1. CoCsF4 (P-1): r2SCAN+U energy above hull 31 meV/atom, density 4.16 g/cm³
2. ZrTe2 (C2/m): r2SCAN+rVV10 volume 31.1 Å³ per atom
3. Zn2MnBa2As2O2 (I4/mmm): r2SCAN mean Bader charge (Ba) 1.44 e, mean Bader charge (Mn) 1.38 e, mean Bader charge (Zn) 0.49 e, mean Bader charge (As) -1.20 e, mean Bader charge (O) -1.41 e
4. C12H17ClO3 (P-1): HSE06 calculated least direct gap 5.24 eV, calculated band gap with spin-orbit coupling 5.23 eV
5. SnIn2Zr9 (P4/mmm): r2SCAN electrons per atom (filled shells, Sn 5s) 1.3, band centre from the Fermi level (filled shells, Sn 5s) -8.30 eV, electrons per atom (filled shells, Sn 5p) 3.0, band centre from the Fermi level (filled shells, Sn 5p) -3.12 eV
6. Al3CuPd4 (P4/mmm): r2SCAN mean Bader charge (Pd) -1.45 e, mean Bader charge (Cu) 0.16 e, mean Bader charge (Al) 1.87 e
7. Pd2Pt5Ag (Pbam): r2SCAN states at the Fermi level 1.50 per eV per atom
8. PuCu2Rb2Se4 (C2/m): r2SCAN+rVV10 electron mass (at 2° from a) 2.2 m_e, electron mass (along b) 16 m_e, electron mass (at 2° from the normal to the ab plane) 30 m_e
9. TaMn2Na3Se6 (C2/m): r2SCAN distance to the next valence band of its spin 0.38 eV
10. HfCo4Al8 (I4/mmm): r2SCAN absorption of a small sphere in water (400 to 700 nm) 16 μm²/μm³, absorption of a small sphere in water (700 to 1350 nm) 6.5 μm²/μm³
11. Zn3Hf2Sc (P4/mmm): r2SCAN resistivity times mean free path along worst axis 22.2 ×10⁻¹⁶ Ω m²
12. SnRuCo2Sc4 (R-3m): r2SCAN field gradient Vzz (Co) -0.49 ×10²¹ V/m², field gradient's asymmetry (Co) 0.00, quadrupole coupling size (Co) 4.98 MHz, highest NQR line (Co) 1.07 MHz, field gradient Vzz (Ru) 5.44 ×10²¹ V/m², field gradient's asymmetry (Ru) 0.00
13. PbAsO2F (Cmcm): r2SCAN distance to the next valence band 1.32 eV
14. Au5GeBi (P4/mmm): r2SCAN elastic constant (C11) 111 GPa, elastic constant (C12) 90.5 GPa, elastic constant (C13) 101 GPa, elastic constant (C33) 124 GPa, elastic constant (C44) 7.7 GPa, elastic constant (C66) 12.7 GPa
15. Pd2ScSi (Cmcm): r2SCAN mean Bader basin volume (Sc) 10.8 Å³, mean Bader basin volume (Pd) 19.7 Å³, mean Bader basin volume (Si) 13.3 Å³
16. PtNiBa2N (P4/mmm): r2SCAN states at the Fermi level 0.31 per eV per atom
17. Rb6O2Se (P31m): r2SCAN+rVV10 volume 30.2 Å³ per atom
18. VSrTl2Cl6 (R-3): HSE06 calculated least direct gap 3.53 eV, calculated band gap with spin-orbit coupling 3.25 eV
19. C20H18O8 (P-1): r2SCAN+rVV10 shifted to the HSE06 gap refractive index at 589 nm (at 48° from c) 1.00, refractive index at 589 nm (at 40° from a) 1.86, refractive index at 589 nm (at 51° from a) 2.55
20. PdY2Ge2 (C2/m): HSE06 calculated band gap 0.00 eV
21. Sb2OTe2 (C2/m): HSE06 calculated least direct gap 0.50 eV, calculated band gap with spin-orbit coupling 0.35 eV, calculated least direct gap with spin-orbit coupling 0.44 eV
22. Na2Ga2GeO6 (C2/m): r2SCAN hole mass (along b) 1.6 m_e, hole mass (at 2° from [101]) 3.6 m_e, hole mass (at 9° from [10−1]) 11 m_e
23. Ga4Ti2Lu (I4/mmm): r2SCAN log moment slope with log volume 1.29, hydrostatic bulk modulus 105 GPa
24. Cr5N6 (P6_3/mcm): r2SCAN reflectance (450 nm) 47 %, reflectance (550 nm) 49 %, reflectance (633 nm) 49 %, reflectance (650 nm) 49 %
25. Zn8Au2Cu (C2/m): r2SCAN states at the Fermi level per eV per atom of its element (Cu 3d) 0.068, states at the Fermi level per eV per atom of its element (Au 5d) 0.055, states at the Fermi level per eV per atom of its element (Zn 3d) 0.005
26. Mg4Sb2O9 (P-1): r2SCAN nearest neighbours (Sb–O) 1.90 Å, nearest neighbours (Mg–O) 1.98 Å
27. Hf2RhPd5 (Pbam): r2SCAN plasma frequency 3.62 eV, rms Fermi velocity 4.28 ×10⁵ m/s, resistivity times mean free path 19.5 ×10⁻¹⁶ Ω m², lowest plasma frequency 3.41 eV, highest plasma frequency 3.78 eV, resistivity times mean free path along best axis 18.3 ×10⁻¹⁶ Ω m²
28. VTa9O25 (I-4): r2SCAN mean Bader basin volume (Ta) 9.4 Å³, mean Bader basin volume (V) 7.3 Å³, mean Bader basin volume (O) 14.9 Å³
29. Gd2O2BrCl (P4mm): r2SCAN+rVV10 quadrupole coupling size (Br) 9.80 MHz, highest NQR line (Br) 4.90 MHz, field gradient Vzz (Cl) -3.61 ×10²¹ V/m², field gradient's asymmetry (Cl) 0.00, quadrupole coupling size (Cl) 7.13 MHz, highest NQR line (Cl) 3.56 MHz
30. K4P2S6·4H2O (P2_1/c): r2SCAN hole mass (along b) 2.9 m_e, hole mass (at 7° from the normal to the bc plane) 3.2 m_e
31. PdTi2Ge2 (C2/m): r2SCAN field gradient Vzz (Pd) -2.46 ×10²¹ V/m², field gradient's asymmetry (Pd) 0.32, quadrupole coupling size (Pd) 39.3 MHz, highest NQR line (Pd) 11.6 MHz
32. GdBaCl5 (C2/c): r2SCAN+rVV10 field gradient Vzz (Ba) 4.22 ×10²¹ V/m², field gradient's asymmetry (Ba) 0.30, quadrupole coupling size (Ba) 24.1 MHz, highest NQR line (Ba) 12.2 MHz, field gradient Vzz (Gd) 9.01 ×10²¹ V/m², field gradient's asymmetry (Gd) 0.88